Calculated properties

| crystal | space group | system | method | result |
|---|---|---|---|---|
| TiGeO4 | Cmmm, orthorhombic | element: Li | HSE06 | average binding energy per Li atom in the voids 1.77 eV; average lithium insertion voltage 1.77 V; volumetric swelling on lithium uptake 77.7 %; energy of the Li-filled structure relative to competing phases 135 meV atom⁻¹; calculated energy gap Eg of the lithium-filled host 3.31 eV |
| MgNi4O8 | R3m | element: Li | r2SCAN+U | average binding energy per Li atom in the voids 4.85 eV; average lithium insertion voltage 4.85 V; volumetric swelling on lithium uptake 1.5 %; energy of the Li-filled structure relative to competing phases 17 meV atom⁻¹ |